Simulation summary

1. MgLiFrTe2 (I-4m2, tetragonal): DFT-PBEsol energy of formation -1.04 eV/atom
2. LaYNiCu (F-43m), (110) surface, 7.3 Å film: DFT (r2SCAN) mean distance to the nearest neighbour 2.846 Å, distance between the film's outermost nuclei 5.189 Å, shortest distance between two atoms 2.611 Å
3. AlTi4C2O (Amm2, orthorhombic): DFT (r2SCAN) lattice constant a 12.02 Å, lattice constant b 3.018 Å, lattice constant c 5.229 Å, density 4.527 g/cm³, mean distance to the nearest neighbour 2.208 Å, mean distance from C to its 6 nearest neighbours 2.094 Å
4. Y2O2BrI (P4mm, tetragonal): HSE06+D3 volume 22.4 Å³/atom